an O vacancy with 2 N in place of 2 O beside it near the interface of amorphous HfO2 on monolayer WSe2 (2.0 Å into the a-HfO2 from interface 1) was studied in TASK (remark: one site in one model; shallow levels aren't counted; the defect moves or rebonds away from this site; a nearby site is lower; a lower state of another sort isn't counted; includes a wider rearrangement of the stack), where its energetically favored charge state with E_F at the top of the valence band of monolayer WSe2 equals 1 e and its equilibrium charge state (E_F at the 1L-WSe2 CBM) equals 0.00 e.